{"compound": "W(110) (clean surface)", "system": "surface W atom (bonded to 10 W, and to Si of the adsorbate; level with the adsorbate-free surface's top heavy atom) beside the adsorbed product of the step SiMe3(NMe2) → SiMe3* + NMe2*, 0.88 nm⁻² coverage", "method": "r2SCAN ΔSCF on r2SCAN+rVV10 geometries", "remark": "its lab check passed, but had no case like this; the product may have lower forms", "core-level W 4f7/2 binding energy (from the Fermi level, calibrated to one measured line) [eV]": 31.03, "core-level W 4f7/2 binding-energy shift (relative to the substrate's own line) [eV]": -0.36, "initial-state part of the W 4f7/2 shift (relative to the substrate's own line) [eV]": -0.23, "final-state (screening) part of the W 4f7/2 shift (relative to the substrate's own line) [eV]": -0.13}